Calculations on Cu at the (221)[1-10] Σ9 STGB of bcc Mo (dopant on Mo site, 1.12 dopant atoms/nm²) with r2SCAN yield a shortest Cu-Mo distance of 2.41 Å, a Bader charge of the Cu solute of -0.63 e and an expansion normal to the boundary, relative to the clean one of -0.05 Å.